First-principles data

r²SCAN gives La1 P1 S1 Y1 (I4₁md) a modulus of elasticity in shear of 53 GPa and a tensile modulus of 133 GPa.
r2SCAN+rVV10 predicts that Ag1 Au1 Se3 (P2₁/m) has a magnetic moment per atom of 0.00 μ_B/atom.
GGA-PBE gives TiW2Cu (P4/nmm) a calculated bandgap energy of 0.00 eV.
r²SCAN gives B3 Fe1 V1 (Cmcm) a volume of 7.8 A^3/atom.
vdW-DF-cx predicts that O6 Pb2 Ti1 Zr1 (R3m) has a magnetic moment per atom of 0.00 μ_B/atom.
HSE predicts that Bi1 Cs1 F4 (P6₃/mmc) has a calculated bandgap energy of 6.19 eV.
LDA gives C3 Ta3 W1 (R3m) (compare: mixture) a DFT-LDA atomic volume of 11.63 A^3/atom and a LDA-calculated formation enthalpy ΔHf at 0 K of -0.568 eV per atom.
r²SCAN predicts that Al1 Cr1 O3 (R3̄) has a magnetic moment per atom of 0.00 μ_B/atom.